First-principles data

- SnGeSi10 [Cm]: PET-OMat-S (machine-learned potential) bulk modulus B 76 GPa
- 1T-tantalum diselenide [P-3m1]: PBE+D3(BJ) bulk modulus B 49 GPa [lab value: TaSe2 (phase not stated): bulk modulus = 44 GPa]
- Zn3Mg4O7 [R-3m]: MACE-MPA-0 (machine-learned potential) bulk modulus B 160 GPa
- WSe3 (tungsten triselenide) [Pm-3m]: DFT-PBE bulk modulus B 77 GPa